DFT results

## ZnBe4S5 (C2, No. 5)
phonons at Γ and the response to a field (r2SCAN) results
static permittivity, as AMSET was given it: 7.5
polar phonon's effective energy: 63 meV

## Ca3N2H4 (R-3m, No. 166), temperature: 300, carriers: electrons, doping: 19
phonons at Γ and the response to a field (r2SCAN+rVV10) results
static permittivity, as AMSET was given it: 15.1
polar phonon's effective energy: 67 meV